Computed values

| Formula | Space group | Method | 400–700 nm absorption cross section per volume of a sphere in water in the small-particle limit [μm²/μm³] | 700–1350 nm absorption cross section per volume of a sphere in water in the small-particle limit [μm²/μm³] |
|---|---|---|---|---|
| tetragonal Ni<sub>2</sub>RuGa<sub>3</sub> | P4/mmm | r2SCAN meta-GGA | 20 | 6.4 |
| tetragonal Cu<sub>3</sub>Te<sub>2</sub> | P-42<sub>1</sub>m | r2SCAN meta-GGA | 8.6 | 12 |
| tetragonal ZrSnTe | P4/nmm | r2SCAN meta-GGA | 9.3 | 3.2 |
| tetragonal MnNi<sub>8</sub> | I4/mmm | r2SCAN meta-GGA | 13 | 4.5 |
| tetragonal ZrPd<sub>5</sub>Sn | P4/mmm | r2SCAN meta-GGA | 11 | 2.5 |
| hexagonal calcium disilicide (CaSi<sub>2</sub>) | P6<sub>3</sub>mc | r2SCAN meta-GGA | 6.0 | 1.6 |
| tetragonal TiCu<sub>2</sub> | I4/mmm | r2SCAN meta-GGA | 14 | 4.3 |
| tetragonal Sr<sub>4</sub>YS<sub>5</sub> | I4/m | r2SCAN+rVV10 | 1.1 | 24 |
| orthorhombic Hf<sub>2</sub>AlSi<sub>3</sub> | Amm2 | r2SCAN meta-GGA | 9.5 | 4.8 |
| orthorhombic NiCuAl | Pnma | r2SCAN meta-GGA | 22 | 4.8 |
| tetragonal MoRh<sub>4</sub>Zn<sub>3</sub> | P4/mmm | r2SCAN meta-GGA | 7.9 | 3.3 |
| orthorhombic Rh<sub>4</sub>PtGa | Cmmm | r2SCAN meta-GGA | 11 | 2.2 |
| PdSn5As4 | I4/mmm | r2SCAN meta-GGA | 8.0 | 2.6 |
| beta-iron monoboride | - | r2SCAN meta-GGA | 16 | 4.6 |
| monoclinic TlCuPaS<sub>4</sub> | P2<sub>1</sub>/m | r2SCAN meta-GGA | 16 | 4.0 |
| hexagonal La<sub>2</sub>NiAs<sub>2</sub> | P6<sub>3</sub>/mmc | r2SCAN meta-GGA | 14 | 4.2 |
| cubic Ba<sub>2</sub>BiMnO<sub>6</sub> | Fm-3m | r2SCAN+U | 22 | 14 |
| NaHg2 | P6/mmm | r2SCAN meta-GGA | 20 | 5.5 |
| orthorhombic CaAgSn<sub>2</sub> | Cmcm | r2SCAN meta-GGA | 17 | 6.0 |
| Nb2RhS6 | C2/m | r2SCAN+rVV10 | 9.1 | 5.4 |
| hexagonal LaFeNi<sub>3</sub>Cu | P-6m2 | r2SCAN meta-GGA | 15 | 3.9 |
| ScPdAs | Pnma | r2SCAN meta-GGA | 11 | 2.7 |
| tetragonal Rh<sub>5</sub>Ge<sub>7</sub> | I4mm | r2SCAN meta-GGA | 12 | 3.8 |
| rhombohedral LaYPd<sub>4</sub>Sn<sub>2</sub> | R-3m | r2SCAN meta-GGA | 23 | 8.7 |
| tetragonal ZnGa<sub>2</sub>Al | P4/mmm | r2SCAN meta-GGA | 2.2 | 0.90 |
| Hf4AuAl3 | Pmm2 | r2SCAN meta-GGA | 16 | 6.6 |
| cubic Zr<sub>3</sub>CdH | Pm-3m | r2SCAN meta-GGA | 17 | 4.1 |
| hexagonal CaPtAl<sub>9</sub> | P6<sub>3</sub>/mmc | r2SCAN meta-GGA | 8.4 | 3.1 |
| tetragonal Sc<sub>3</sub>MgAg<sub>4</sub> | P4/mmm | r2SCAN meta-GGA | 26 | 7.9 |
| tetragonal PdAu<sub>2</sub>Zn | P4/mmm | r2SCAN meta-GGA | 18 | 4.0 |
| tetragonal MgHf<sub>2</sub>Pd<sub>2</sub> | P4/mbm | r2SCAN meta-GGA | 17 | 5.7 |
| monoclinic Mg<sub>8</sub>RuZn<sub>2</sub> | C2/m | r2SCAN meta-GGA | 12 | 3.8 |